DFT-r2SCAN gives iron diffusion via vacancies in Hf in P6<sub>3</sub>/mmc (on Hf's site, paired with a vacancy of Hf) a magnetic moment of the iron atom in the minimum-energy configuration of 3.09 μB, a relaxation volume Ω<sub>rel</sub> of the lowest-energy state of -17.3 Å³ and a nearest iron-hafnium separation in the lowest-energy state of 3.02 Å.